DFT results

According to HSE06 hybrid DFT, H in an interstitial position complexed with a substitutional C impurity at the O site in HZO (HfZrO₄) (Pc) (alloy with ordered site occupancies, energetically preferred defect structure taken separately for each charge) (remark: not checked against measurements) has a lowest principal value of the elastic dipole (positive if it expands the crystal) (charge -3, Fermi level at the valence band top) of 5.4 eV, a middle principal value of the elastic dipole (positive if it expands the crystal) (charge -3, Fermi level at the valence band top) of 18.2 eV and a highest principal value of the elastic dipole (positive if it expands the crystal) (charge -3, Fermi level at the valence band top) of 24.5 eV.
At the DD-r2SCAN level, C in an interstitial position in baddeleyite-type hafnium oxide (lowest-energy configuration for each charge state) (remark: the supercell may bias an open shell's anisotropy; not checked against measurements) shows a lowest principal value of the elastic dipole (positive if it expands the crystal) (charge +1, Fermi level at the valence band top) of 1.0 eV, a middle principal value of the elastic dipole (positive if it expands the crystal) (charge +1, Fermi level at the valence band top) of 6.0 eV and a highest principal value of the elastic dipole (positive if it expands the crystal) (charge +1, Fermi level at the valence band top) of 11.2 eV.
At the DD-r2SCAN level, a Sn-vacancy complex in diamond cubic silicon (lowest-energy configuration for each charge state) shows a lowest principal value of the elastic dipole (positive if it expands the crystal) (charge -1, Fermi level at the valence band top) of -20.3 eV, a middle principal value of the elastic dipole (positive if it expands the crystal) (charge -1, Fermi level at the valence band top) of -2.5 eV and a highest principal value of the elastic dipole (positive if it expands the crystal) (charge -1, Fermi level at the valence band top) of 2.4 eV.
According to r2SCAN meta-GGA, a C vacancy complexed with a substitutional O impurity at the C site in 4H-silicon carbide (lowest-energy configuration for each charge state) (remark: not checked against measurements) has a lowest principal value of the elastic dipole (positive if it expands the crystal) (charge +2, Fermi level at the valence band top) of -15.6 eV, a middle principal value of the elastic dipole (positive if it expands the crystal) (charge +2, Fermi level at the valence band top) of -6.2 eV and a highest principal value of the elastic dipole (positive if it expands the crystal) (charge +2, Fermi level at the valence band top) of 15.9 eV.
At the DD-r2SCAN level, H in an interstitial position complexed with a substitutional Mg impurity at the Al site in sapphire (alumina) (lowest-energy configuration for each charge state) (remark: the pair may not be bound; not checked against measurements) shows a lowest principal value of the elastic dipole (positive if it expands the crystal) (charge -2, Fermi level at the valence band top) of -3.1 eV, a middle principal value of the elastic dipole (positive if it expands the crystal) (charge -2, Fermi level at the valence band top) of 27.4 eV and a highest principal value of the elastic dipole (positive if it expands the crystal) (charge -2, Fermi level at the valence band top) of 31.4 eV.
According to DD-r2SCAN, a substitutional Mn impurity at the Ga site in IGZO (InGaZnO₄) (P2/m) (ordered cation arrangement, most stable geometry at each charge q) (remark: the supercell may bias an open shell's anisotropy; not checked against measurements) has a lowest principal value of the elastic dipole (positive if it expands the crystal) (charge 0) of -1.7 eV, a middle principal value of the elastic dipole (positive if it expands the crystal) (charge 0) of 2.6 eV and a highest principal value of the elastic dipole (positive if it expands the crystal) (charge 0) of 3.7 eV.
At the DD-r2SCAN level, a N vacancy complexed with a substitutional Zr impurity at the Al site in wurtzite aluminum nitride (P6₃mc) (lowest-energy configuration for each charge state) (remark: not checked against measurements) shows a lowest principal value of the elastic dipole (positive if it expands the crystal) (charge 0) of 5.1 eV, a middle principal value of the elastic dipole (positive if it expands the crystal) (charge 0) of 8.2 eV and a highest principal value of the elastic dipole (positive if it expands the crystal) (charge 0) of 13.7 eV.
At the r2SCAN meta-GGA level, B in an interstitial position in alpha-gallium nitride (in the lowest-energy configuration along its migration path) (remark: a rival form or path lies close; not checked against measurements) shows a lowest principal value of the elastic dipole (positive if it expands the crystal) (charge +1, Fermi level at the valence band top) of 11.3 eV, a middle principal value of the elastic dipole (positive if it expands the crystal) (charge +1, Fermi level at the valence band top) of 15.6 eV and a highest principal value of the elastic dipole (positive if it expands the crystal) (charge +1, Fermi level at the valence band top) of 25.4 eV.
At the DD-r2SCAN level, P in an interstitial position in zinc-blende SiGe (chemically ordered alloy, most stable configuration on the diffusion path) (remark: a rival form or path lies close; not checked against measurements) shows a lowest principal value of the elastic dipole (positive if it expands the crystal) (charge +1, Fermi level at the valence band top) of 6.8 eV, a middle principal value of the elastic dipole (positive if it expands the crystal) (charge +1, Fermi level at the valence band top) of 10.5 eV and a highest principal value of the elastic dipole (positive if it expands the crystal) (charge +1, Fermi level at the valence band top) of 19.7 eV.
According to HSE06 hybrid DFT, Mn in an interstitial position in bixbyite indium oxide (Ia-3) (in the lowest-energy configuration along its migration path) (remark: the supercell may bias an open shell's anisotropy; not checked against measurements) has a lowest principal value of the elastic dipole (positive if it expands the crystal) (charge +2, Fermi level at the valence band top) of 10.0 eV, a middle principal value of the elastic dipole (positive if it expands the crystal) (charge +2, Fermi level at the valence band top) of 10.0 eV and a highest principal value of the elastic dipole (positive if it expands the crystal) (charge +2, Fermi level at the valence band top) of 13.3 eV.
According to DD-r2SCAN, a substitutional Cu impurity at the Mg site in periclase (magnesium oxide) (lowest-energy configuration for each charge state) (remark: the supercell may bias an open shell's anisotropy; not checked against measurements) has a lowest principal value of the elastic dipole (positive if it expands the crystal) (charge 0) of -2.6 eV, a middle principal value of the elastic dipole (positive if it expands the crystal) (charge 0) of 1.9 eV and a highest principal value of the elastic dipole (positive if it expands the crystal) (charge 0) of 1.9 eV.
According to r2SCAN meta-GGA, an As vacancy complexed with a substitutional P impurity at the As site in cubic gallium arsenide (in the lowest-energy configuration along its migration path) (remark: a rival form or path lies close; this method missed its lab check) has a lowest principal value of the elastic dipole (positive if it expands the crystal) (charge +1, Fermi level at the valence band top) of -12.1 eV, a middle principal value of the elastic dipole (positive if it expands the crystal) (charge +1, Fermi level at the valence band top) of -3.6 eV and a highest principal value of the elastic dipole (positive if it expands the crystal) (charge +1, Fermi level at the valence band top) of -1.1 eV.
According to r2SCAN meta-GGA, a Zr vacancy complexed with a substitutional Ti impurity at the Zr site in m-zirconia (lowest-energy configuration for each charge state) (remark: not checked against measurements) has a lowest principal value of the elastic dipole (positive if it expands the crystal) (charge -4, Fermi level at the valence band top) of -1.6 eV, a middle principal value of the elastic dipole (positive if it expands the crystal) (charge -4, Fermi level at the valence band top) of 3.4 eV and a highest principal value of the elastic dipole (positive if it expands the crystal) (charge -4, Fermi level at the valence band top) of 18.7 eV.
At the HSE06 hybrid DFT level, B in an interstitial position in cubic yttrium oxide (Ia-3) (in the lowest-energy configuration along its migration path) (remark: a rival form or path lies close; not checked against measurements) shows a lowest principal value of the elastic dipole (positive if it expands the crystal) (charge +3, Fermi level at the valence band top) of 7.9 eV, a middle principal value of the elastic dipole (positive if it expands the crystal) (charge +3, Fermi level at the valence band top) of 11.9 eV and a highest principal value of the elastic dipole (positive if it expands the crystal) (charge +3, Fermi level at the valence band top) of 14.3 eV.
At the r2SCAN meta-GGA level, a substitutional P impurity at the O site in beta-gallium oxide (C2/m) (lowest-energy configuration for each charge state) (remark: not checked against measurements) shows a lowest principal value of the elastic dipole (positive if it expands the crystal) (charge +1, Fermi level at the valence band top) of 7.3 eV, a middle principal value of the elastic dipole (positive if it expands the crystal) (charge +1, Fermi level at the valence band top) of 20.8 eV and a highest principal value of the elastic dipole (positive if it expands the crystal) (charge +1, Fermi level at the valence band top) of 22.2 eV.
According to HSE06 hybrid DFT, H in an interstitial position complexed with a substitutional F impurity at the O site in rhombohedral lanthanum aluminate (R-3c) (lowest-energy configuration for each charge state) (remark: rough, as the host's stress is far from linear; not checked against measurements) has a lowest principal value of the elastic dipole (positive if it expands the crystal) (charge 0) of -1.0 eV, a middle principal value of the elastic dipole (positive if it expands the crystal) (charge 0) of 8.9 eV and a highest principal value of the elastic dipole (positive if it expands the crystal) (charge 0) of 25.6 eV.